Calculated properties

compound; space group; system; functional; remark; result
CaFe2O(BO3)2; R32; (10-14) surface, ending in O over Fe; r2SCAN+U; -; "occupied surface-state level above the bulk VBM 0.54 eV; onset of empty surface states below the bulk CB edge 0.32 eV; mean of the two principal surface stresses (tension positive) 0.6 N/m"
SrB2S4(01-15); R-3; terminated by a half-occupied layer of S, with 2 S and B beneath; DFT (r2SCAN); -; "occupied surface-state level above the bulk VBM 0.92 eV; mean of the two principal surface stresses (tension positive) 0.5 N/m"
nickel pyrovanadate (Ni2V2O7); C2/m; (010) facet, Ni-terminated, with 2 O beneath; r2SCAN+U; -; "occupied surface-state level above the bulk VBM 0.17 eV; mean of the two principal surface stresses (tension positive) -0.4 N/m"
palladium metaarsenate (PdAs2O6); P-31m; (10-10) facet, terminated by 2 O, with As beneath; DFT (r2SCAN); -; "occupied surface-state level above the bulk VBM 0.74 eV; onset of empty surface states below the bulk CB edge 0.19 eV; mean of the two principal surface stresses (tension positive) 1.7 N/m"
MoEuO4F(100); P21/c; O-terminated, with a half-occupied layer of O, Mo, O and O beneath; DFT (r2SCAN); -; "occupied surface-state level above the bulk VBM 0.51 eV; mean of the two principal surface stresses (tension positive) 0.9 N/m"
tin(IV) selenite (Sn(SeO3)2); P21/c; (001) facet, SeO-terminated, with O and O beneath; DFT (r2SCAN); -; "occupied surface-state level above the bulk VBM 0.20 eV; onset of empty surface states below the bulk CB edge 0.15 eV; mean of the two principal surface stresses (tension positive) 0.1 N/m"
LaCN2F(010); Cmcm; F-terminated, with La, 2 N and 2 C beneath; DFT (r2SCAN); -; "occupied surface-state level above the bulk VBM 0.11 eV; mean of the two principal surface stresses (tension positive) 2.0 N/m"
M'-type thulium tantalate(11-1); -; O-terminated, with 2 O beneath; DFT (r2SCAN); 4f levels left out; "occupied surface-state level above the bulk VBM 0.29 eV; mean of the two principal surface stresses (tension positive) 2.8 N/m"